Computed values

| crystal | symmetry | system | method | harmonic mean of the directional hole effective masses [m_e] | E(ε) − E(0) [meV per atom] | uniaxial stress (tension positive) [GPa] |
|---|---|---|---|---|---|---|
| half-Heusler TiNiGe | F-43m | +2.4% uniaxial strain along [111], other dimensions held | SCAN | 0.799 | 7.425 | 6.749 |